Ca$_{2}$BiTaO$_{6}$ [C2/m, no. 12] by r²SCAN -> minimum distance from Bi to any other atom 2.317 Å